- Zr2SrBa3O8 (Amm2), +1.5% strain applied along the [001] axis: r²SCAN (remark: doubtful) hole effective mass mh* harmonically averaged over directions 1.957 m_0